We ran LDA on L21 VNi<sub>2</sub>Ga (remark: doubtful: it includes the strain energy of another functional's geometry) and found that its E<sub>f</sub> is -0.31 eV atom⁻¹.
When the (10-10) surface of AlSiO3 (space group P-31m) (16.4 Å film) is calculated with r2SCAN, the VBM depth below vacuum is 6.11 eV.
We ran HSE06 on Ra<sub>2</sub>ZnBi<sub>2</sub> (space group C2/c, No. 15) and found that its computed largest gap near E<sub>F</sub> is 0.694 eV and its computed ε(lowest unoccupied) − ε(highest occupied) is 0.694 eV.
When an iron dopant on a gallium site (Fe<sub>Ga</sub>) in In<sub>3</sub>GaAs<sub>3</sub>Sb (space group R3m, No. 160) (sublattice concentration 1/4) is calculated with PBEsol (remark: doubtful: the moment doesn't fit the electron count, so bands are partly filled on this k-mesh), the cell spin magnetic moment is 3.222 Bohr magnetons and the maximum local spin moment is 2.615 Bohr magnetons.
When Pd<sub>6</sub>Al<sub>5</sub> (space group Immm, No. 71) is calculated with PBEsol, the θ<sub>D</sub> from elastic constants is 318.7 K.
When a (100) slab of HfFeP (space group Pnma, No. 62) (6.2 Å thick film) is calculated with PBEsol+DMFT, the maximum long-time d-shell magnetic moment in the paramagnetic phase is 0.280 Bohr magnetons and the instantaneous d-shell moment (maximum over sites) is 1.731 Bohr magnetons.
When an oxygen dopant on a sulfur site (O<sub>S</sub>) (site 1 of 3) in wurtzite-stannite Cu<sub>2</sub>CdSiS<sub>4</sub> (sublattice concentration 1/16) is calculated with r2SCAN, the cell length a is 7.584 Å, the b is 6.484 Å, the lattice parameter c is 6.203 Å, the ⟨d⟩ from the doped site to its 4 NNs is 2.511 Å and the ΔV/V (per-atom volumes) is -0.231 %.
When Ru<sub>2</sub>CuAl<sub>3</sub> (space group Cmmm, No. 65) is calculated with BEEF-vdW, the E<sub>f</sub> is -0.61 eV atom⁻¹.